First-principles data

PET-OMat-S+D3(BJ) (machine-learned potential) predicts that MgVI4 (#166) (+2.4% uniaxial strain along [11-20]) (remark: without LO-TO splitting) has a highest optical phonon frequency at Γ of 282 1/cm.
hybrid DFT (HSE06) predicts that W2TiSiC4 (#156) (+1% biaxial strain in the (0001) plane) (remark: without LO-TO splitting) has a highest optical phonon frequency at Γ of 734 1/cm.